Computed values

detailed balance with unit sticking on r2SCAN+rVV10//rev-vdW-DF2 gives surface-bound PF₃ on IrSi (011) in the b < a < c axis setting, Si-terminated (remark: the same calculation in rev-vdW-DF2 missed its lab check on binding energies) a log10 of the thermal desorption rate constant k_des in s⁻¹ at 200 °C of -0.4, a log10 of the thermal desorption rate constant k_des in s⁻¹ at 300 °C of 2.5 and a log10 of the thermal desorption rate constant k_des in s⁻¹ at 400 °C of 4.5.

detailed balance with unit sticking on rev-vdW-DF2 gives TiI₄* on Si/Ti-terminated Ti₅Si₃(0001) (remark: this method missed its lab check on binding energies; the program warned about an electronic state; some starts fell apart, so it may be short-lived) a log10 of the thermal desorption rate constant k_des in s⁻¹ at 200 °C of -20.2, a log10 of the thermal desorption rate constant k_des in s⁻¹ at 300 °C of -13.7 and a log10 of the thermal desorption rate constant k_des in s⁻¹ at 400 °C of -9.1.

detailed balance with unit sticking on r2SCAN+rVV10//rev-vdW-DF2 predicts that AlH2(acac) adsorbed on Al-terminated θ-CuAl2(001) (acac: acetylacetonate) (remark: the same calculation in rev-vdW-DF2 missed its lab check on binding energies; the surface itself rearranges) has a log10 of the thermal desorption rate constant k_des in s⁻¹ at 200 °C of -6.5, a log10 of the thermal desorption rate constant k_des in s⁻¹ at 300 °C of -1.9 and a log10 of the thermal desorption rate constant k_des in s⁻¹ at 400 °C of 1.3.

detailed balance with unit sticking on rev-vdW-DF2 predicts that IrO₃_ads on iridium (111) (remark: this method missed its lab check on binding energies) has a log10 of the thermal desorption rate constant k_des in s⁻¹ at 200 °C of -15.0, a log10 of the thermal desorption rate constant k_des in s⁻¹ at 300 °C of -9.3 and a log10 of the thermal desorption rate constant k_des in s⁻¹ at 400 °C of -5.3.